1. gas-phase reaction Cu(dmap)2 + H2O → Cu(OH)(dmap) + Hdmap, dmap: 1-dimethylamino-2-propoxo: r2SCAN-D4//PBE0-D3(BJ) (remark: not checked against measurements) reaction enthalpy ΔHr at T = 298 K 92.0 kJ/mol
2. the gas-phase abstraction SiH(CH3)3 + OH → SiH(CH2)(CH3)2 + H2O: PBE0-D3(BJ)//ωB97X-D3(BJ) enthalpy change of the reaction at 298 K -67.0 kJ/mol
3. the gas-phase reaction TeHBr → Te + HBr: r2SCAN-D4//PBE0-D3(BJ) (remark: not checked against measurements; spin-orbit coupling is treated only roughly) reaction enthalpy ΔHr at T = 298 K 117.3 kJ/mol
4. the gas-phase reaction Pb(OEt)4 → PbH(OEt)3 + MeCHO: CCSD(T)//PBE0-D3(BJ) (remark: not checked against measurements) reaction enthalpy ΔHr at T = 298 K 49.5 kJ/mol